{"compound": "monoclinic InAlTe3", "space_group": "Cc", "system": "substitutional dysprosium impurity at the indium site", "method": "HSE06", "remark": "4f levels left out", "transition level above valence band (0/-2) [eV]": 1.45, "transition level below conduction band (0/-2) [eV]": 0.16}
{"compound": "BiRhSe", "space_group": "P213", "system": "Rh vacancy", "method": "r²SCAN with HSE06 band edges", "remark": "further charges may be stable", "transition level above valence band (0/-1) [eV]": 0.34, "transition level below conduction band (0/-1) [eV]": 0.37, "transition level above valence band (-1/-2) [eV]": 0.47, "transition level below conduction band (-1/-2) [eV]": 0.23}